DFT results

- a single Mo adatom on Ir(111) under 3% of biaxial compression: r2SCAN+rVV10 distance to the nearest Ir atom (at the easiest hop's saddle) 2.29 Å, height above the clean surface's outermost atom (at the easiest hop's saddle) 1.88 Å, Bader charge (at the easiest hop's saddle) 0.81 e, magnitude of its Hirshfeld spin moment (at the easiest hop's saddle) 0.00 μB